DFT results

| crystal | space group | system | functional | remark | WF [eV] | experimental value |
|---|---|---|---|---|---|---|
| YCu₄P₂ | P4₂/mnm | (001)-oriented surface, 9.4 Å thick layer | HISS | - | 3.75 | - |
| Pd2Te3 | R-3m | (10-11) surface, 14.3 Å film | DFT (r2SCAN) | - | 4.88 | - |
| Ta3Ru | Fm-3m | (110) surface, 4.5 Å film | hybrid DFT (HSE06) | - | 4.44 | - |
| AgSeO3 | P21/m | sheet, 1 layer | optB86b-vdW | - | 5.99 | - |
| NiCu₂Al | I-4m2 | (100)-oriented surface, 3.6 Å thick layer | hybrid DFT (HSE06) | - | 4.37 | - |
| Ti₅Te | Cmmm | (100)-oriented surface, 4.0 Å thick layer | DFT (PBEsol) | - | 3.93 | - |
| Cr2NiB2 | Immm | (100) surface, 10.6 Å film | HISS | - | 4.28 | - |
| Mg3RhGa2 | Immm | (010) surface, 8.8 Å film | WC | - | 3.82 | - |
| Ni₈Sb | I4/mmm | (001)-oriented surface, 5.4 Å thick layer | hybrid DFT (HSE06) | doubtful: the cells may be in different spin or electronic states, so their differences needn't come from the stated change | 4.55 | - |
| Y₆Rh₅Cu | Cmmm | (010)-oriented surface, 7.2 Å thick layer | HISS | - | 3.50 | - |
| HfTi₄C₂N₃ | C2/m | (001)-oriented surface, 4.8 Å thick layer | DFT (PBEsol) | - | 4.00 | - |
| La₃ScZn₄ | P4/mmm | (110)-oriented surface, 9.8 Å thick layer | HSE03 | - | 3.03 | - |
| Ca₆AuSb₂ | - | film, in (10-10) orientation,, roughly 14 angstroms thick, using the ordered phase's crystallographic axes | DFT (PBEsol) | - | 2.76 | - |
| CeCoGe₃ | I4mm | (100)-oriented surface, 10.6 Å thick layer | DFT-LDA | - | 4.28 | - |
| YMnAu4 | P4/mmm | (110) surface, 7.5 Å film | hybrid DFT (HSE06) | - | 4.02 | - |
| LaYIrGa | Amm2 | (010) surface, 10.4 Å film | DFT (PBEsol) | - | 3.01 | - |
| Mg4AgIn5 | - | (110) film, about 9 Å thick | DFT-LDA | - | 4.24 | - |
| RuPdGa₂ | Fm-3m | (110)-oriented surface, 6.4 Å thick layer | hybrid DFT (HSE06) | - | 4.72 | - |
| Lu₂Cu₂In | P4/mbm | (100)-oriented surface, 10.9 Å thick layer | BEEF-vdW | - | 3.50 | - |
| IrPdSi2 | P21/m | (010) surface, 8.8 Å film | hybrid DFT (HSE06) | - | 4.81 | - |
| HfZrS2Te2 | - | neutral Hf vacancy in a sheet, 36-atom cell | DFT (PBEsol) | - | 5.61 | - |
| Rh4NiZn | C2/m | (100) surface, 13.0 Å film | DFT-LDA | - | 5.39 | - |
| RhCo5Ni2 | Pmmn | (100) surface, 4.0 Å film | DFT (PBEsol) | - | 5.12 | - |
| HfZrMoZn | P4mm | (110) surface, 9.5 Å film | hybrid DFT (HSE06) | - | 4.36 | - |
| copper diphosphide (CuP₂) | P2₁/c | (001)-oriented surface, 3.4 Å thick layer | DFT (r2SCAN) | - | 5.38 | - |
| Pt₂Ni₅ | C2/m | (100)-oriented surface, 4.0 Å thick layer | DFT (PBEsol) | - | 5.15 | - |
| GeSeTe | P3m1 | free-standing 2D crystal, layer count 2 | DFT-LDA | doubtful | 5.25 | - |
| YCo₂Ga₂ | P4/nmm | (100)-oriented surface, 4.0 Å thick layer | hybrid DFT (HSE06) | - | 3.47 | - |
| MgZrPdZn | F-43m | (110)-oriented surface, 4.6 Å thick layer | HISS | - | 3.91 | - |
| LaRhAsO | P4/nmm | (100) surface, 4.1 Å film | hybrid DFT (HSE06) | - | 4.35 | - |
| VCr₅ | Cmmm | (010)-oriented surface, 12.0 Å thick layer | DFT (PBEsol) | - | 4.89 | - |
| molybdenum hemicarbide (Mo₂C) | P-31m | (10-10)-oriented surface, 13.5 Å thick layer | DFT (r2SCAN) | - | 4.39 | Mo2C (phase not stated): work function = 4.74 eV |